Simulation summary

Formula, Space group, Case, Theory, Remark, Result
thiospinel CuIr2S4, -, "(111) slab, Ir termination above Cu and, on the other side, Cu termination above 3 S", r2SCAN, -, average surface energy 1.11 J m-2; tensile surface stress averaged over both faces and all in-plane directions -0.6 N/m
Sr2InTaO6, "C2/m, #12", indium antisite on the strontium site (In_Sr), DD-RSH-CAM, -, (+1/−1) thermodynamic transition level above the valence band edge 4.14 eV; (+1/−1) thermodynamic transition level below the conduction band edge 2.97 eV; (−1/−3) thermodynamic transition level above the valence band edge 5.92 eV; (−1/−3) thermodynamic transition level below the conduction band edge 1.18 eV
Hg2CdS3, Cc, "(33-1) surface, ending in Hg2CdS3 over Hg2CdS3, from the bulk band edges", r2SCAN+rVV10, -, EA 5.6 eV
ferroelectric orthorhombic hafnia, -, scandium–tantalum defect pair (Sc_Hf–Ta_Hf), HSE06, some electrons of Sc_Hf–Ta_Hf(-8) may be the host's own; Sc_Hf–Ta_Hf(-8) may not be converged; shallow levels aren't counted, lowest stable charge state -8 e
AgCuCdSiTe4, I-4, Cd on Ag's site, HSE06, -, (+1/0) thermodynamic transition level above the valence band edge 1.15 eV; (+1/0) thermodynamic transition level below the conduction band edge 0.01 eV
LiInNb3Cl9, P-1, "(01-1) surface, ending in Cl over Cl, Cl and Li", r2SCAN, -, isotropic surface stress f (tensile positive) 0.1 N/m
Cu0.875Ag0.125GaSe2, "I-42d, #122", disordered solid solution, HSE06, -, calculated fundamental gap including spin–orbit effects 1.30 eV; calculated bowing parameter b of the energy gap 0.30 eV
NaBC6H3F5, "P21, #4", "(10-2) slab, F termination above H, from the bulk band edges", r2SCAN+rVV10, -, IP 6.2 eV
rock-salt barium sulphide, "Fm-3m, #225", substitutional sodium impurity at the barium site (Na_Ba), r2SCAN+rVV10 with HSE06 band edges, -, unpaired electron number in the q = +1 state 0.00; unpaired electron number in the q = 0 state 1; unpaired electron number in the q = -1 state 0.00
rutile germania, -, arsenic–nitrogen defect pair (As_Ge–N_O), HSE06, -, E_bind (energy cost of separating the pair) for Fermi level in the middle of the gap 0.51 eV; E_bind (energy cost of separating the pair) for Fermi level at the conduction band minimum 0.62 eV; E_bind (energy cost of separating the pair) for neutral pair from neutral constituents 2.38 eV
HfSb, "P213, #198", "Hf_Sb–Sb_Hf double antisite, charge: 0", r2SCAN, -, swap energy ΔE_swap for two nearby atoms 4.18 eV
Ba7Bi3O2, "I4/mmm, #139", "(103) slab, Bi termination above Ba", r2SCAN+rVV10, -, WF 2.2 eV